Calculations on ScNi2B2C (I4/mmm) with r2SCAN meta-GGA yield a lowest optical vibration of 149 cm⁻¹, a highest vibration at Γ, without the longitudinal shift of 1339 cm⁻¹ and a root-mean-square frequency of the vibrations of 498 cm⁻¹. Calculations on LiBi2InTe4 (R-3m) with r²SCAN+rVV10 yield a lowest optical vibration of 31 cm⁻¹ and a highest vibration at Γ, with the longitudinal shift of 244 cm⁻¹.